Simulation summary

According to optPBE-vdW, GeSb2Se2Te2 (R-3m) has a density of states within about 0.2 eV of the Fermi level of 0.097 states/eV per atom.

According to rVV10, Ir2Ru4TaW (C2/m) has a density of states within about 0.2 eV of the Fermi level of 0.874 states/eV per atom.

At the DFT (LDA) level, Mg2ScZn6 (P6/mmm) shows a density of states within about 0.2 eV of the Fermi level of 0.492 states/eV per atom.

At the r2SCAN+SOC level, ordered Rb0.5K1.5N2F (Cm) (pressurized to 10 GPa) shows a density of states within about 0.2 eV of the Fermi level of 0.359 states/eV per atom.

According to r2SCAN-L, AsPdSb (Pmn2_1) (-0.8% isotropic strain within the (001) plane) has a density of states within about 0.2 eV of the Fermi level of 0.411 states/eV per atom, an energy relative to the unstrained cell of 1.633 meV/atom and a mean in-plane stress, positive in tension of -1.473 GPa.

At the DFT (r2SCAN) level, AlB2-type B2Sc (-1.5% axial strain in the [0001] direction) shows a density of states within about 0.2 eV of the Fermi level of 0.272 states/eV per atom, a mean Fermi velocity of 6.365 10⁵ m/s, an energy relative to the unstrained cell of 2.773 meV/atom and a uniaxial stress, positive in tension of -6.004 GPa.

At the DFT (LDA) level, Ge2PbSi (C2/m) shows a density of states within about 0.2 eV of the Fermi level of 0.041 states/eV per atom.

According to TPSS, NiAs-type AlP (P63/mmc) (at 8 GPa) has a density of states within about 0.2 eV of the Fermi level of 0.118 states/eV per atom.